Calculated properties

dissociation of adsorbed CH<sub>3</sub>C into adsorbed CH<sub>2</sub>C and H on the Co/Si-terminated CoSi<sub>2</sub>(110) surface by rev-vdW-DF2 (remark: this method missed its lab check) → activation barrier from the adsorbed reactant 0.98 eV
Al-doped wurtzite CdS (P6₃mc) with Al on 1.39% of the Cd sites (2.8×10²⁰ cm⁻³), regular array of uncharged dopant atoms, r2SCAN+rVV10-optimized cell of the undoped host, spin-orbit effects omitted by r²SCAN (remark: not checked against measurements) → number of free electrons per dopant 1
the reaction CH2NCH2* → CH2NCH* + H* on Pt(111) by optB88-vdW//rev-vdW-DF2 (remark: the same calculation in rev-vdW-DF2 missed its lab check) → activation barrier from the adsorbed reactant 0.87 eV
the reaction RhH(PF3)4(g) + 1/4 O2(g) → Rh(s) + 4 PF3(g) + 1/2 H2O(g) by r2SCAN+rVV10//rev-vdW-DF2 (remark: this method missed its lab check, putting depositions too far uphill) → electronic reaction energy 1.54 eV, reaction free energy with each gas at 1 bar (200 °C) -1.06 eV, reaction free energy with each gas at 1 bar (300 °C) -1.56 eV, reaction free energy with each gas at 1 bar (400 °C) -2.06 eV
Pt(111)/wz-Al<sub>0.67</sub>Sc<sub>0.33</sub>N(0001)/Pt(111) heterostructure under short-circuit conditions, 8 cation planes thick, ordered alloy with zigzag chains of the rarer cation, fcc Pt strained to fit the film, single domain, with 1/3 O added for each outermost cation at its top interface, polarized toward the top interface by RPBE on r2SCAN+rVV10 geometries (remark: the same calculation in HSE06 missed its lab check; an interface reacted) → electron barrier (interface that the polarization points away from) 1.45 eV, electron barrier (interface that the polarization points toward) 0.80 eV, hole barrier (interface that the polarization points away from) 1.26 eV, hole barrier (interface that the polarization points toward) 1.91 eV
monoclinic ZrO2 (space group P21/c), Os on Zr's site, charge -3, spin 1/2, about C1 symmetry, nucleus: Zr with 7 O at 2.05 to 2.36 Å, 3.65 Å from the atom with the most spin by HSE (remark: this charge is never the stable one) → net spin on the atom (in its Voronoi cell) 0.005 electrons, net s spin on the atom (in its PAW sphere) 0.001 electrons, net d spin on the atom (in its PAW sphere) 0.004 electrons
clean β-Si<sub>3</sub>N<sub>4</sub>(0001) surface, C atom (bonded to 3 H and N; C-N 1.49 Å) of intact adsorbed Zr(NEtMe)4, coverage 0.67 × 10¹⁴ cm⁻² by HSE06 ΔSCF on r2SCAN+rVV10 geometries (remark: not checked against measurements; the surface is metastable, as it has a lower form; partly dissociated, with a bond stretched by over 18%) → core-level C 1s binding-energy shift (relative to C bonded to 3 H and N in gaseous Zr(NEtMe)4, a mean over 4 such atoms) -0.33 eV
atomic C adsorbed on Si-terminated NbSi2(10-12) precovered with 11.7 O per nm², 1.53 nm² cell by rev-vdW-DF2 (remark: the surface itself rearranges; the layer has a lower arrangement that the search missed; may include a further rebuilding of the surface) → net Bader charge on the adsorbate -2.00 e, work function change on adsorption 0.14 eV, highest harmonic wavenumber of the adsorbate 761 cm-1
amorphous In-Ga-Zn oxide (In:Ga:Zn = 4:2:3), O atom (bonded to 2 In, 1 Ga and 1 Zn; 3.55 Å from the defect) at an O vacancy with one H 2.2 Å away (charge -1; as H on metal; the missing O was bonded to 2 In and 2 Ga; the metals nearest to the vacant site are In at 1.5 Å, Zn at 1.7 Å, In at 2.3 Å, Ga at 2.8 Å and Ga at 3.7 Å) by LAK on r2SCAN geometries (remark: such values missed their lab check; a learned potential made the glass; metals trap two of the electrons, and in HSE06 such forms are almost never as stable as charge +1) → quadrupole coupling C_Q of ¹⁷O 2.09 MHz
isolated HfO<sub>2</sub>(111) slab of 5 cation planes constructed from the rhombohedral R3 phase, indexed on a 5.1 × 5.1 × 5.1 Å cell, with 2 × (O replaced by NH) on each face per 44 Å² cell, faces named by its polarization as cut by r2SCAN on r2SCAN+rVV10 geometries (remark: not checked against measurements; the film left that phase as it relaxed, and what it became depends on the search; rough, as the bare film leaves this phase) → energy change from the bare film (per O replaced by NH, taking up NH3 and giving off H2O, negative if favorable) 1.072 eV
cubic NiSi<sub>2</sub> (space group Fm-3m), fluorite, sheared on the (111) plane in the [11-2] direction, all other stresses relaxed to zero by r²SCAN → shear modulus (at small strain) 41 GPa
amorphous In-Ga-O with In:Ga = 3:1, In atom (with a share of the trapped electrons; neighbours O at 2.13, 2.20, 2.21, 2.25 and 2.33 Å; nearest metal In at 3.02 Å; 2.36 Å from the defect) at an O vacancy holding one H (charge -1; as H on metal; the missing O was bonded to 4 In; nearest metals In at 1.7 Å, In at 2.3 Å, In at 2.4 Å, In at 2.7 Å and In at 3.2 Å) by LAK on r2SCAN geometries (remark: such values missed their lab check, which had only other elements; a learned potential made the glass; it may ionize in a larger cell; metals trap two of the electrons, and in HSE06 such forms are almost never as stable as charge +1) → quadrupole coupling C_Q of ¹¹⁵In 128 MHz, field-gradient asymmetry η 0.66
In-Ga-Zn oxide (amorphous, 1:1:4 metal atomic ratio), O atom (neighbours Ga at 1.82 Å (which has 4 O), Zn at 1.90 Å (3 O), Zn at 1.95 Å (4 O); 3.13 Å from the defect) at an O vacancy (charge 0; the missing O was bonded to 3 Zn; nearest metals Zn at 1.6 Å, Zn at 1.7 Å, Zn at 2.1 Å, Zn at 3.0 Å and Zn at 3.0 Å), convolved with a 1 eV broadening function, energies calibrated on the observed peak of ZnO by LAK with a full core hole on r2SCAN geometries (remark: such values missed their lab check; a learned potential made the glass) → onset of the O K-edge absorption (where the cross-section reaches 0.25 Mb) 531.66 eV, centroid of the O K-edge absorption (over 528 to 548 eV) 538.63 eV, peak energy of the O K-edge absorption (1st of 3 peaks) 536.6 eV, peak energy of the O K-edge absorption (2nd of 3 peaks) 539.9 eV, peak energy of the O K-edge absorption (3rd of 3 peaks) 542.4 eV
In-doped Ru(10-11) (one substitutional dopant, site 0.3 Å below the surface) by BEEF-vdW on rescaled rev-vdW-DF2 geometries (remark: the same calculation in rev-vdW-DF2 missed its lab check on pure metals) → substitution energy (In taken from gaseous InH3 minus 3/2 H2, Ru returned to solid Ru) -3.04 eV, segregation energy (from the like site 4.4 Å deep, negative if this site is favored) -2.06 eV
the gas-phase protolysis SiHI2NH2 + NH3 → SiI2(NH2)2 + H2 by transition-state theory with Eckart tunneling on CCSD(T)//ωB97X-D3(BJ) (remark: the same calculation in ωB97M-V missed its lab check on rates; its basis overbinds saddles with such heavy atoms, so the barrier is probably too low) → log10 of the rate constant in cm³ molecule⁻¹ s⁻¹ (100 °C, high-pressure limit) -32.5, log10 of the rate constant in cm³ molecule⁻¹ s⁻¹ (200 °C, high-pressure limit) -28.8, log10 of the rate constant in cm³ molecule⁻¹ s⁻¹ (300 °C, high-pressure limit) -26.3, log10 of the rate constant in cm³ molecule⁻¹ s⁻¹ (400 °C, high-pressure limit) -24.5
amorphous Ga-Zn oxide (Ga:Zn = 5:1), Zn atom (neighbours O at 1.88, 1.91, 2.01 and 2.31 Å; nearest metal Ga at 2.89 Å; 2.7 Å from the defect) at interstitial H (charge +1; as a hydroxyl; nearest metals Ga at 2.4 Å, Ga at 2.4 Å, Ga at 2.6 Å, Zn at 2.7 Å and Zn at 3.1 Å) by LAK ΔSCF on r2SCAN geometries (remark: not checked against measurements; a learned potential made the glass; without the cell's charged background, about 0.2 eV higher per unit of positive charge) → core-level Zn 2p binding-energy shift (relative to its element's mean in the defect-free film) 0.65 eV